{"formula": "La2Zn2O5", "sg": "Pnma, No. 62", "case": "(0 0 1) facet, 2 O termination above 2 O, O and Zn, from the bulk band edges", "xc": "HSE06 hybrid DFT", "ionisation energy [eV]": 5.2}
{"formula": "zirconium(IV) sulfide", "sg": "R-3m, No. 166", "case": "S-site vacancy (VS), 6c position, (x, y, z) = (0, 0, 0.21)", "xc": "r2SCAN+rVV10 with HSE06 band edges", "remark": "further charges may be stable", "number of unpaired electrons in the +2 charge state": 0.00, "number of unpaired electrons in the +1 charge state": 1}
{"formula": "LaZn2PN4", "sg": "I-42m, No. 121", "case": "(1 0 2) facet, N termination above N and LaZn2P, from the bulk band edges", "xc": "r2SCAN meta-GGA", "electron affinity [eV]": 2.1}
{"formula": "CsNbB2O6", "sg": "Pmn2_1, No. 31", "case": "(1 1 0) facet, B termination above 2 O", "xc": "r2SCAN meta-GGA", "displacement of surface boron atoms away from the middle of the slab [Å]": -0.05}
{"formula": "AgCdInSe3", "sg": "Cm", "case": "Ag on Cd's site", "xc": "r2SCAN+rVV10 with HSE06 band edges", "acceptor ionization energy (0/-) [eV]": 0.23, "(0/-) level's depth below the conduction band minimum [eV]": 0.51}
{"formula": "MnPd2", "sg": "Pnma, No. 62", "case": "(1 0 0) facet, MnPd termination above Pd", "xc": "r2SCAN meta-GGA", "azimuthally averaged tensile surface stress [N/m]": 1.2}
{"formula": "CeErS3", "sg": "P2_1/m, No. 11", "case": "(0 0 1) facet, S termination above Ce and, on the other side, S termination above S and Ce", "xc": "r2SCAN meta-GGA", "mean specific surface energy [J m⁻²]": 0.85, "directionally averaged mean tensile surface stress f [N/m]": 1.0}
{"formula": "spinel Y2ZnSe4", "case": "Se-site vacancy (VSe)", "xc": "r2SCAN+rVV10 with HSE06 band edges", "remark": "further charges may be stable", "(2+/+) level relative to the valence band maximum [eV]": 1.00, "(2+/+) level's depth below the conduction band minimum [eV]": 0.06, "(+/0) level relative to the valence band maximum [eV]": 1.04, "donor ionization energy (+/0) [eV]": 0.01}
{"formula": "monoclinic WO3", "sg": "P21/c", "case": "Cl on O's site, site 4e at 0.22 0.04 0.51", "xc": "r2SCAN with HSE06 band edges", "remark": "further charges may be stable", "(+/0) level relative to the valence band maximum [eV]": 2.90, "donor ionization energy (+/0) [eV]": 0.00}
{"formula": "Mg2HgZnSe4", "sg": "I-42m, No. 121", "case": "Mg-site vacancy (VMg), under the most favorable growth conditions for the defect", "xc": "r2SCAN+rVV10 with HSE06 band edges", "E_f(q = -2, EF = E_VBM) [eV]": 3.98}
{"formula": "silver tetrafluoroaurate", "sg": "I4/mcm, No. 140", "case": "Ag-site vacancy (VAg)", "xc": "r2SCAN with HSE06 band edges", "remark": "further charges may be stable", "acceptor ionization energy (0/-) [eV]": 0.68, "(0/-) level's depth below the conduction band minimum [eV]": 1.98}
{"formula": "SrAgBi", "sg": "P63/mmc", "case": "(10-10) surface, ending in half a plane of Sr over AgBi", "xc": "r2SCAN+rVV10", "azimuthally averaged tensile surface stress [N/m]": 0.1}
{"formula": "barite (barium sulfate)", "case": "N substitutional on O (NO), 4c position, (x, y, z) = (0.41, 0.25, 0.89)", "xc": "HSE06 hybrid DFT", "acceptor ionization energy (0/-) [eV]": 2.95, "(0/-) level's depth below the conduction band minimum [eV]": 5.17}
{"formula": "CH3N5OZn", "sg": "Pbcm, No. 57", "case": "(1 0 0) facet, H termination above O", "xc": "r2SCAN+rVV10", "calculated band gap energy at the crystal face [eV]": 3.80}
{"formula": "GaIrS", "sg": "Pmn21", "case": "(011) surface, ending in half a plane of Ga over S and Ir, from the bulk band edges", "xc": "r2SCAN meta-GGA", "ionisation energy [eV]": 5.6}
{"formula": "Cu2InAlS4", "sg": "I-42m, No. 121", "case": "antisite Cu on the In sublattice (CuIn), under the most favorable growth conditions for the defect", "xc": "r2SCAN with HSE06 band edges", "E_f(q = 0, EF = E_VBM) [eV]": 0.91, "E_f(q = -1, EF = E_VBM) [eV]": 1.14, "E_f(q = -2, EF = E_VBM) [eV]": 2.64}
{"formula": "silicon", "case": "substitutional As neighboring N in an interstitial position (As_Si–N_i)", "xc": "r2SCAN meta-GGA", "(2+/0) level relative to the valence band maximum [eV]": -0.08}
{"formula": "alpha-quartz silicon dioxide", "case": "F substitutional on O neighboring a Zr substitutional on Si (FO–ZrSi)", "xc": "HSE06 hybrid DFT", "metastable (+/0) level relative to the valence band maximum [eV]": 5.91, "metastable donor ionization energy (+/0) [eV]": 1.87, "metastable acceptor ionization energy (0/-) [eV]": 4.60, "metastable (0/-) level's depth below the conduction band minimum [eV]": 3.19}
{"formula": "chromium trifluoride", "sg": "R-3c, No. 167", "xc": "r2SCAN+U", "calculated VBM–CBM gap [eV]": 3.6}
{"formula": "olivine-type calcium thiosilicate", "case": "(1 2 1) facet, S termination above 2 S", "xc": "r2SCAN meta-GGA", "specific surface energy [J m⁻²]": 0.6}
{"formula": "SrCu2O4", "sg": "I4_1/a, No. 88", "case": "Li substitutional on Sr (LiSr)", "xc": "HSE06 hybrid DFT", "(+/-) level relative to the valence band maximum [eV]": 0.88, "(+/-) level's depth below the conduction band minimum [eV]": 1.43}
{"formula": "YWN3", "sg": "P2_1/m, No. 11", "case": "C substitutional on N (CN), 2e site (0.63, 0.25, 0.09), in equilibrium with the decomposition products of the host", "xc": "r2SCAN with HSE06 band edges", "E_f(q = -1, EF = E_VBM) [eV]": 3.83}
{"formula": "Ta5B6", "sg": "Cmmm, No. 65", "case": "(0 1 0) facet, B termination above Ta, Ta, B and B", "xc": "r2SCAN meta-GGA", "azimuthally averaged tensile surface stress [N/m]": 4.1}
{"formula": "Ba3Al2N4", "sg": "Pnna", "case": "neutral Ba vacancy, site 8e at 0.12 0.16 0.41, Ba-rich", "xc": "r2SCAN meta-GGA", "formation energy [eV]": 3.6}